First-principles data

According to DFT-HSE06, CuTaZn$_{2}$ (Cmmm) has a density of states within about 0.4 eV of the Fermi energy of 0.309 states/eV per atom.

According to optB88-vdW, AgBa$_{2}$IrN (P4/mmm) has a density of states within about 0.4 eV of the Fermi energy of 0.395 states/eV per atom.

At the BEEF-vdW level, a Cu substitutional on Pd (4-fold site) in Pd$_{3}$Si$_{4}$Sr$_{2}$Zn (C222) (1 in 9) shows a density of states within about 0.4 eV of the Fermi energy of 0.403 states/eV per atom.

At the DFT-r2SCAN level, a neutral La vacancy (next to 2 P, 1 Rh and 3 S) in La6RhP2S3 (C2/m) (36-atom cell) shows a density of states within about 0.4 eV of the Fermi energy of 0.436 states/eV per atom.

At the OFR2 level, In$_{2}$Sb$_{2}$Se$_{3}$Te$_{3}$ (P1) shows a density of states within about 0.4 eV of the Fermi energy of 0.279 states/eV per atom.

At the DFT-r2SCAN level, Co$_{6}$NbTa$_{6}$ (R$\bar{3}$m) shows a density of states within about 0.4 eV of the Fermi energy of 0.973 states/eV per atom, a G$_{Hill}$ of 117.1 GPa, a Young's modulus (Voigt–Reuss–Hill average) of 302.6 GPa, an elastic stiffness coefficient c$_{11}$ of 429.8 GPa, an elastic stiffness coefficient c$_{12}$ of 135.4 GPa and an elastic stiffness coefficient c$_{13}$ of 158.5 GPa.

At the r2SCAN+SOC level, neutral vanadium on the Ge site in GeIrV$_{6}$ (Pm$\bar{3}$) (32-atom cell) shows a density of states within about 0.4 eV of the Fermi energy of 0.889 states/eV per atom.

According to DFT (LDA), an Au substitutional on Si in ditantalum silicide (I4/mcm) (1 in 8) has a density of states within about 0.4 eV of the Fermi energy of 0.610 states/eV per atom.

According to DFT-r2SCAN, a neutral vacant Ba site (site 2 of 2) in Ba$_{3}$CaIr$_{2}$O$_{9}$ (P$\bar{3}$m1) (30-atom cell) (remark: doubtful) has a density of states within about 0.4 eV of the Fermi energy of 0.312 states/eV per atom, a spin polarization near the Fermi level of -42.38 %, a net magnetic moment of the simulation cell (spin only) of 4 μB and a max. atomic spin moment m$_{s}$ of 1.034 μB.

At the AM05 level, a neutral Li interstitial in LiBa3Ru2O9 (P-3m1) (30-atom cell) shows a density of states within about 0.4 eV of the Fermi energy of 0.583 states/eV per atom.

At the DFT-PBEsol level, a neutral vacant Zr site in In$_{5}$IrZr (P4/mmm) (28-atom cell) shows a density of states within about 0.4 eV of the Fermi energy of 0.366 states/eV per atom.

At the BEEF-vdW level, a Ni substitutional on Cu in BaCuSn (P6$_{3}$/mmc) (1 in 8) shows a density of states within about 0.4 eV of the Fermi energy of 0.749 states/eV per atom.